Formula & Symmetry & Case & Functional & Remark & Result \\
\hline
rhombohedral perovskite LaAlO3 & - & complex formed by a nitrogen atom occupying an oxygen lattice site and a strontium atom occupying a lanthanum lattice site, charge +2, C1 symmetry, local vibrational mode: the 2nd highest of 3 found about its light atoms, mainly a stretch of O-N & DFT-r2SCAN & its lab check passed, but had no case like this & change in harmonic vibrational frequency on ¹⁵N labelling of the ¹⁴N atom of the defect -5.2 cm-1; Δω_harm (¹⁶O → ¹⁸O at a nearby O site) -28.1 cm-1 \\
diamond(100)-(2×1), with one H on each dimer atom, after replacing 7.9 H per nm² by Br & - & removal of one surface atom as CBr2(g), 1.01 nm^2 surface supercell & RPBE//r2SCAN+rVV10 & not checked against measurements; an upper bound & lowest-energy removal cost among the sites examined, any ligands taken off the surface 6.27 eV \\
α-Al2O3 & R-3c & Bi on Al's site, charge +2, no free-carrier scattering, 1e20 defects/cm³ & PBEsol (partly with r2SCAN force constants) + T-matrix and Boltzmann transport & the same calculation in r2SCAN missed its lab check on dopants that give free carriers; the defect's scattering is probably a little low & average inverse phonon lifetime due to defects at 2 THz 8.1 ns⁻¹; average inverse phonon lifetime due to defects at 3 THz 230 ns⁻¹; average inverse phonon lifetime due to defects at 4 THz 380 ns⁻¹; average inverse phonon lifetime due to defects at 6 THz 110 ns⁻¹; average inverse phonon lifetime due to defects at 8 THz 130 ns⁻¹; average inverse phonon lifetime due to defects at 12 THz 180 ns⁻¹ \\
(0001)-oriented hexagonal La2O3 with a hydroxylated surface carrying 10.0 OH sites per nm² & - & surface O atom (bonded to H and 2 La, and to Zr of the adsorbate; level with the adsorbate-free surface's top heavy atom) beside the adsorbed product of the step O-H* + O-Zr(NEtMe)3* → (O)2Zr(NEtMe)2* + HNEtMe (earlier: Zr(NEtMe)4 binds at O-H and loses NEtMe as HNEtMe), 0.83 nm⁻² coverage & HSE06 ΔSCF on r2SCAN+rVV10 geometries & its lab check passed, but had no case like this; one of several forms of this termination; the surface is metastable, as it has a lower form; the substrate's O line converged slowly; the product may have lower forms; a little less sure, as it converged slowly & XPS chemical shift of O 1s from the substrate component 2.78 eV \\
amorphous In-Ga-O with In:Ga = 1:1 & - & In atom (bonded to 5 O; to 6 O without the defect; 2.58 Å from the defect) at an O vacancy (charge 0; the missing O was bonded to 3 In and 1 Ga; nearest metals In at 1.7 Å, Ga at 1.8 Å, In at 2.2 Å, In at 2.6 Å and Ga at 3.0 Å) & DFT-r2SCAN & such values missed their lab check, which had only other elements; a learned potential made the glass & ¹¹⁵In C_Q 174 MHz; EFG asymmetry parameter η 0.65 \\
gaseous AsCl2(hmds) & - & name: (bis(trimethylsilyl)amino)dichloroarsine & binary-encounter-Bethe (BEB) theory on G0W0 levels//ωB97X-D3(BJ) & this method missed its lab check & peak electron-impact total ionization cross section (TICS) 38.8 Å² \\
bare Si(001) slab with the (2×1) reconstruction & - & band of the Si-O stretch of OH bonded to Si (mixed with the motion of the slab's own bonds; bend of OH bonded to Si; one mode per cell) at the reacting site after the step H2O(g) → OH* + H* (at the two atoms of one dimer (bare Si and bare Ge)), supercell cross-section 2.4 nm² & DFT-PBEsol & not checked against measurements; the product may have lower forms & IIR per cell (E ⊥ surface) 0.8 km/mol \\
amorphous In-Zn oxide (In:Zn = 2:1) & - & In atom (neighbours O at 2.01, 2.07, 2.12, 2.17 and 2.40 Å; nearest metal In at 2.93 Å; 2.29 Å from the defect) at an O vacancy (charge +2; the missing O was bonded to 3 In; nearest metals In at 2.3 Å, In at 2.3 Å, In at 2.4 Å, Zn at 3.1 Å and In at 3.6 Å) & LAK on r2SCAN geometries & such values missed their lab check, which had only other elements; a learned potential made the glass & ¹¹⁵In C_Q -337 MHz; EFG asymmetry parameter η 0.08 \\
clean Mo(110) & - & surface Mo atom (bonded to H and 10 Mo; level with the adsorbate-free surface's top heavy atom; one of 2 alike) beside reacted SiH2(NEt2)2 (split into C8H21N2Si (on Mo) and H (on Mo)), 0.65 nm⁻² coverage & r2SCAN on r2SCAN+rVV10 geometries & other products may be lower & Bader charge on Mo in the ground state 0.10 e; atoms-in-molecules (AIM) charge on Mo with the core vacancy present and its charge counted -0.34 e; max–min spread in initial-state Mo 3d5/2 chemical shifts among like atoms 0.14 eV \\
(101)-oriented α-cristobalite SiO2 with a single-silanol surface concentration of 4.9 × 10¹⁴ cm⁻² & - & Cl atom (in a molecule with no bond to the surface; bonded to Hf; one of 2 alike) of intact adsorbed HfCp2Cl2, 0.61 nm⁻² coverage & r2SCAN ΔSCF on r2SCAN+rVV10 geometries & its lab check passed, but had no case like this & EB(Cl 2p3/2) (adsorbate-free surface E_vac = 0, calibrated to one experimental line) 204.27 eV \\
initially bare monoclinic HfO2(-111), then modified (O replaced by 2 Cl: 0.8 per nm²) & - & recoil ejection of HfCl from the surface, kick along the outward normal to the group HfCl as a whole with ligands that it shared with its neighbours, which has 5 Hf-O, 1 Hf-Cl and 1 Cl-Hf bonds to the surface and whose Hf lies 1.77 Å below the highest atom, 1.31 nm² cell at 0 K, one trajectory after a recoil of 19.6 eV, the departing fragment being the kicked atoms with any ligands that hung on them, less any that have broken away & r2SCAN molecular dynamics & may be off, as the trajectory didn't conserve energy well & fragment magnetic moment from atomic-sphere integration, t = 13.9 fs 0.00 μB; fragment magnetic moment from atomic-sphere integration, t = 25.55 fs 0.00 μB; fragment magnetic moment from atomic-sphere integration, t = 41.04 fs 0.00 μB; fragment magnetic moment from atomic-sphere integration, t = 57.25 fs 0.00 μB; fragment magnetic moment from atomic-sphere integration, t = 77.99 fs 0.00 μB; fragment magnetic moment from atomic-sphere integration, t = 108.08 fs 0.00 μB \\
ordered Ga0.5Al0.5Sb & P-4m2 & oxygen atom occupying an antimony lattice site, alloy with ordered site occupancies & r2SCAN+rVV10 with HSE06 band edges & spin-orbit coupling matters here, and is left out; this method missed its lab check & E(+1/−1) - E_VBM 0.56 eV; E_CBM - E(+1/−1) 0.53 eV \\
Ru2Si & Pnma & freestanding nanowire (growth direction [010], diameter 0.61 nm), modeled as a periodic Ru6Si3 cell of 9 atoms & DFT-r2SCAN & magnetic here, unlike the bulk, perhaps spuriously & average change in bond distances from the unrelaxed bulk cut to the optimized geometry -3.4 %; maximum wire width measured from nucleus to nucleus 5.0 Å \\
amorphous multicomponent oxide with In, Ga and Zn cations in a mole ratio of 3:1:1 & - & O atom (neighbours Ga at 1.84 Å (which has 4 O), Ga at 1.86 Å (4 O), In at 2.13 Å (5 O); 2.41 Å from the defect) at an O vacancy (charge +2; the missing O was bonded to 2 In and 1 Ga; nearest metals Ga at 2.1 Å, In at 2.2 Å, In at 2.3 Å, In at 3.1 Å and Zn at 3.4 Å) & LAK on r2SCAN geometries & such values missed their lab check; a learned potential made the glass & C_Q (e²qQ/h) of ¹⁷O 4.85 MHz; EFG asymmetry parameter η 0.09 \\
gas-phase dissociative electron attachment e⁻ + PdCp(OH) → PdCp⁻ (rearranged) + OH & - & - & CCSD(T)//ωB97X-D3(BJ) & not checked against measurements; a ground state's spin is unsure & thermochemical threshold Eth(0 K) 1.41 eV \\
gas-phase dissociative electron attachment e⁻ + ScCp2Br → ScCpBr⁻ + Cp & - & - & PBE0-D3(BJ)//ωB97X-D3(BJ) & not checked against measurements; a ground state's spin is unsure & thermochemical threshold Eth(0 K) 3.43 eV \\
reaction AlH2* → AlH* + H* on Ni2Al3(10-11) & - & - & non-spin-polarized r2SCAN+rVV10//rev-vdW-DF2 in VASP & the same calculation in rev-vdW-DF2 missed its lab check; these minima needn't be the lowest & forward reaction barrier relative to the local minimum directly before the TS 0.268 eV; reverse activation barrier from the local minimum immediately after the transition state 0.235 eV \\
the gas-phase protolysis MoO2(acac)2 + (CH3)3CNH2 → MoO2((CH3)3CNH)(acac) + Hacac & - & Hacac: acetylacetone (enol), acac: acetylacetonate & PBE0-D3(BJ)//ωB97X-D3(BJ) & the same calculation in ωB97M-V missed its lab check on activation energies; the saddle lies below the separated products & activation enthalpy ΔH‡ at 298 K for the singlet pathway from isolated reactants 8.3 kJ mol⁻¹ \\
dimerized Si0.5Ge0.5(100) with OH at the Si end and H at the Ge end of each dimer, on alternating sides of the row & - & etch step (*GeH)(*Si)2Si(OH) + HF(g) → (*GeH)(*Si)2SiF + H2O(g) (HF replacing OH), scission of the 1.66 Å bond at the Si center initially coordinated by one O (1.66 Å), two Si (2.35, 2.36 Å) and one Ge (2.47 Å), 1.22 nm² cell & HSE06-D3(BJ)//r2SCAN+rVV10 with a ωB97M-V cluster correction & r2SCAN+rVV10 missed its lab check on barriers; one random arrangement of the alloy & barrier height ΔE‡ above the adsorbed pre-reaction complex 1.17 eV; barrier height relative to the separated reactants 0.54 eV; reverse barrier from the adsorbed products 1.36 eV \\
subsurface interstitial O under the Si/Ti-terminated Ti5Si3(0001) surface & - & the most weakly bound atom of an adsorbed layer of 4.2 O atoms/nm² (2 per cell), with the others left on the surface, most stable site up to 2.15 Å deep & rev-vdW-DF2 & this method missed its lab check on pure metals & energy relative to the adsorbed state O* -1.50 eV \\
gas-phase silylation Ti(CH3)2Cp2 + Si2H6 → Ti(SiH3)(CH3)Cp2 + SiH3CH3 & - & - & transition-state theory with Eckart tunneling on r2SCAN-D4//ωB97X-D3(BJ) & not checked against measurements; part of the path wasn't followed, so the barrier may be higher & log10 k_HPL at 100 °C (k in cm³/molecule/s) -41.1; log10 k_HPL at 200 °C (k in cm³/molecule/s) -35.5; log10 k_HPL at 300 °C (k in cm³/molecule/s) -31.9; log10 k_HPL at 400 °C (k in cm³/molecule/s) -29.4 \\
interface-adjacent O vacancy for o-HfO2(100) on a-SiO2 & - & 1.9 Å into the amorphous SiO2 from interface 1, total charge 0, reaction: Si-Si + H2 → Si-H + H-Si & DFT-HSE06 & one path at one site in one model; may include a change elsewhere in the stack; not checked against measurements & activation energy of the forward reaction 2.41 eV \\
the reaction Si3H8* → SiH3SiH2* + SiH3* on Si-terminated NiSi2(111) precovered with 15.6 Si per nm² & - & 1.15 nm² cell & RPBE//rev-vdW-DF2 & - & ETS − E(gas-phase reactant) 1.61 eV; transition-state destabilization relative to the clean surface, both energies referenced to the gas (positive = less stable) 0.26 eV \\
Pca2₁ ZrO2 & - & lattice-matched to the polar phase's (011) plane under +2% biaxial strain, in its own preferred orientation by energy & DFT-r2SCAN & not checked against measurements & computed VBM–CBM gap 4.4 eV \\